Computed values

RhScLiSb (space group F-43m, #216), neutral point defect V_Sb, supercell of 64 atoms
functional: N12-SX
remark: doubtful
total magnetization of the cell: 5 μB

TaHf2S5Te (space group P3m1, #156), neutral point defect Hf_Ta, 36-atom host supercell, chemical potentials taken from the elemental phases
functional: PET-OMat-S (machine-learned potential)
remark: doubtful: it includes the strain energy of another functional's geometry
energy of formation: -1.85 eV